Simulation summary

clean m-HfO2(-111), recoil ejection of Hf from the surface, kick 50° from the outward normal at a random open azimuth to the Hf atom, which has 6 Hf-O bonds to the surface and lies 0.91 Å below the highest atom, 1.31 nm² cell at 0 K, one trajectory after a recoil of 37.87 eV, the departing fragment being the kicked atoms with any ligands that hung on them, less any that have broken away
functional: r²SCAN molecular dynamics
height of the departing fragment above its starting position at 12.81 fs: 0.52 angstrom
height of the departing fragment above its starting position at 25.45 fs: 1.00 angstrom
height of the departing fragment above its starting position at 39.56 fs: 1.50 angstrom
height of the departing fragment above its starting position at 55.5 fs: 2.01 angstrom
height of the departing fragment above its starting position at 73.73 fs: 2.53 angstrom
height of the departing fragment above its starting position at 91.53 fs: 3.02 angstrom

surface-fluorinated monoclinic ZrO2(-111) (F areal density 18.0 nm⁻²), recoil ejection of ZrF from the surface, ZrF (bridging ligands included) given a 17.5 eV kick normal to and out of the surface, 3 Zr-O, 3 Zr-F and 1 F-Zr bonds to the surface, Zr lying 2.30 Å below the top atom, 1.33 nm² lateral cell, 0 K, one MD run, desorbing fragment = kicked atoms with retained ligands, minus any that broke loose
functional: r²SCAN molecular dynamics
remark: may be off, as the trajectory didn't conserve energy well
height of the departing fragment above its starting position at 94.34 fs: 3.50 angstrom
height of the departing fragment above its starting position at 121.93 fs: 4.02 angstrom
height of the departing fragment above its starting position at 156.41 fs: 4.52 angstrom
height of the departing fragment above its starting position at 216.1 fs: 5.00 angstrom
height of the departing fragment above its starting position at 278.72 fs: 5.51 angstrom
height of the departing fragment above its starting position at 326.72 fs: 6.03 angstrom